r2SCAN run on initially bare Mo(110), then modified (added N: 3.6 per nm²), recoil ejection of N from the surface, kick along the outward normal to the N atom, which has 3 N-Mo bonds to the surface and is outermost, 0.84 nm² cell at 0 K finished: mean N-Mo bond length between it and the substrate before the kick = 2.03 Å, net Bader charge of the kicked nitrogen atom prior to recoil = -1.15 e, pre-recoil average Bader net charge of the molybdenum atoms bonded to it = 0.30 e